First-principles data

Compound & Symmetry & Method & Distance to the next valence band [eV] \\
\hline
Ag2AlSbSe4 & P1 & r2SCAN+rVV10 & 0.36 \\